{"formula": "CH4/NiAl(110) adsorption system (Al/Ni-terminated, 5.3 CH3/nm² preadsorbed)", "case": "supercell area of 0.94 nm²", "xc": "rev-vdW-DF2", "net Bader charge on the adsorbate [e]": -0.02, "work function change on adsorption [eV]": -0.02, "highest harmonic wavenumber of the adsorbate [cm-1]": 3053}
{"formula": "Pt(111) (clean) vs. a-SiO2 (4.1 OH nm⁻²)", "case": "initial uptake of bis(cyclopentadienyl)dihydridomolybdenum with no inhibitor, under 10 Pa of precursor", "xc": "transition-state theory on rev-vdW-DF2//r2SCAN+rVV10 (no better than guessing on published processes)", "remark": "this method missed its lab check on sticking probabilities; first steps on ideal surfaces, not a film's selectivity; one patch of a glass that a learned potential made; the limits are for a further step that takes 1 s or no time; the slab has a lower form; this approach missed its lab check on selectivity; uptake on Pt(111) may be too high; uptake on SiO2 may be too high", "lower limit of log10 of the uptake rate on Pt(111) over that on SiO2 (150 °C)": 4.5, "lower limit of log10 of the uptake rate on Pt(111) over that on SiO2 (250 °C)": 4.5, "upper limit of log10 of the uptake rate on Pt(111) over that on SiO2 (150 °C)": 7.5, "upper limit of log10 of the uptake rate on Pt(111) over that on SiO2 (250 °C)": 6.9}
{"formula": "amorphous InGaZnO4 with a low mass density of 5.53 g cm⁻³", "case": "O atom (bonded to 1 In, 1 Ga and 1 Zn; 2.96 Å from the defect) at an O vacancy holding one H (charge -1; as H on metal; the missing O was bonded to 2 In and 1 Zn; nearest metals In at 2.0 Å, In at 2.1 Å, Zn at 2.7 Å, Zn at 3.5 Å and In at 3.6 Å)", "xc": "DFT-r2SCAN", "remark": "such values missed their lab check; a learned potential made the glass; it may ionize in a larger cell; metals trap two of the electrons, and in HSE06 such forms are almost never as stable as charge +1", "quadrupole coupling C_Q of ¹⁷O [MHz]": 5.07, "field-gradient asymmetry η": 0.37}
{"formula": "tetragonal (P42/nmc) Hf0.5Zr0.5O2 with La on 12.5% of the cation sites and compensating vacancies on 3.12% of the O sites", "case": "clamped to the polar phase's (001) plane at +2% biaxial strain, in its own lowest orientation, one quasi-random Hf14Zr14La4O62 cell", "xc": "DFT (LDA)", "remark": "not checked against measurements; the tetragonal cell is distorted, and is tetragonal only on average", "shortest edge of the pseudocubic cell [Å]": 5.037, "middle edge of the pseudocubic cell [Å]": 5.169, "longest edge of the pseudocubic cell [Å]": 5.332}
{"formula": "loss of one F atom from adsorbed BF2 to the Rh(111) surface, leaving BF* and F*", "xc": "r2SCAN+rVV10//rev-vdW-DF2", "remark": "not checked against measurements; the slab's lower magnetic state isn't used", "reaction energy (each species adsorbed separately) [eV]": 0.32}
{"formula": "a Ge dangling bond (backed by three Ge) near the interface of HfO2 on Ge(001)", "case": "0.7 Å into the Ge from interface 2, the lower (001) face of Ge against HfO2, total charge +1, reaction: Ge-H + H in a bond of the channel → bare Ge + H2", "xc": "DFT-r2SCAN", "remark": "one path at one site in one model; an end point may not be fully relaxed; may include a change elsewhere in the stack; more than one step, with one saddle converged; not checked against measurements", "energy of the transition state relative to the neutral dangling bond alone, H2 in the gas and a hole at the valence edge of Ge [eV]": 1.24}
{"formula": "the gas-phase dissociative ionization e⁻ + Rh(MeCp)(C4H6) → Rh(MeCp)⁺ + 1,3-C4H6 + 2 e⁻", "case": "ligand: butadiene", "xc": "B2GP-PLYP-D3(BJ)//ωB97X-D3(BJ)", "remark": "not checked against measurements", "thermochemical threshold energy at 0 K [eV]": 10.00}
{"formula": "isolated Sr⁰–Tc⁰ atom pair", "case": "lowest-lying state found, measured from the free-atom dissociation limit", "xc": "scalar-relativistic r2SCAN", "remark": "not checked against measurements", "interaction energy (0.3 Å apart) [eV]": 9962.0, "interaction energy (0.35 Å apart) [eV]": 6704.4, "interaction energy (0.4 Å apart) [eV]": 4760.2, "interaction energy (0.45 Å apart) [eV]": 3381.2, "interaction energy (0.5 Å apart) [eV]": 2415.1, "interaction energy (0.6 Å apart) [eV]": 1336.2}
{"formula": "cyclo[CH2CH2CH2CH2CH2CH2] adsorbed on silicon-terminated C54-TiSi2(111)", "xc": "r2SCAN+rVV10//rev-vdW-DF2", "remark": "the same calculation in rev-vdW-DF2 missed its lab check", "adsorption energy (negative if bound) [eV]": -0.43, "formation energy (against CH4(g) and H2(g)) [eV]": 3.92}
{"formula": "non-crystalline SiO2 of normal mass density from a bond-switching simulation", "case": "one Ne atom, most favorable site in one cell, center to nearest glass atom 3.09 Å before insertion, shortest contact after insertion 3.09 Å for Ne–O, no thermal motion", "xc": "r2SCAN+rVV10", "remark": "the glass is a bond-switching model", "harmonic wavenumber of the guest with the glass held still (highest mode) [cm-1]": 60, "harmonic wavenumber of the guest with the glass held still (2nd highest mode) [cm-1]": 40}
{"formula": "Ge dangling bond bonded to two Si atoms and one Ge atom near the interface between SiO2 and fully relaxed Si0.75Ge0.25(001)", "case": "in the Si0.75Ge0.25, 0.9 Å away from interface 1", "xc": "DFT-HSE06", "remark": "one site in one model; this method failed its lab check on Si and SiC", "transition level above valence band of Si0.75Ge0.25 (0/-1) [eV]": 0.48}
{"formula": "bare Co(0001) surface", "case": "C atom (bonded to 3 H and Si; one of 2 alike) of intact adsorbed SiMe2(NMe2)2, surface coverage 1.19 nm⁻²", "xc": "PBEsol ΔSCF on r2SCAN+rVV10 geometries", "remark": "not checked against measurements; the hole is probably overscreened in this small cell", "core-level C 1s binding-energy shift (relative to C bonded to 3 H and Si in gaseous SiMe2(NMe2)2, after adding the adsorbate-free surface's work function) [eV]": 0.07}
{"formula": "a-SiOCN (11 at.% H, Si40O40N18C10H14 supercell)", "case": "reaction Si-O + H2 → Si-H + H-O of one molecule with one Si-O bond, single typical site: bond length 1.62 Å, Si under attack with 3 O and 1 N neighbors, departing O with 2 Si neighbors and a bond angle of 120°", "xc": "transition-state theory on r2SCAN+rVV10", "remark": "not checked against measurements; the glass is a bond-switching model; the attacked bond doesn't fully break; no tunnelling or back reaction", "log10 of the prefactor in s⁻¹ (including the zero-point term, 900 °C)": 10.2}
{"formula": "isolated Zn⁰–Cd⁰ atom pair", "case": "lowest-lying state found, measured from the free-atom dissociation limit", "xc": "scalar-relativistic LDA", "remark": "not checked against measurements", "interaction energy (2.4 Å apart) [eV]": 0.109, "interaction energy (2.6 Å apart) [eV]": -0.125, "interaction energy (2.8 Å apart) [eV]": -0.206, "interaction energy (3 Å apart) [eV]": -0.218}
{"formula": "CuAu-I ordered InGaAs2", "sg": "P-4m2", "case": "As on Ga's site, In and Ga in alternate (001) planes (the real alloy is mostly random), charge 0, atom: As with 4 As at 2.58 to 2.63 Å, part of the defect", "xc": "PBEsol ΔSCF on r2SCAN geometries", "remark": "such values missed their lab check; one k-point can split like atoms by about 0.3 eV; less sure, as charge may have moved towards the hole", "core-level As 3d binding-energy shift (relative to the perfect crystal) [eV]": 0.96}
{"formula": "InN", "sg": "P63mc", "case": "Na_i at the I2 fault lying in the (0001) plane, defect charge of +1", "xc": "PBEsol on r2SCAN geometries", "remark": "not checked against measurements", "segregation energy (on the lowest site in the fault, negative if bound, from the side of the polar fault on which the guest's energy is lower) [eV]": 0.286, "segregation energy (on the lowest site near the fault, negative if bound, from the side of the polar fault on which the guest's energy is lower) [eV]": 0.002}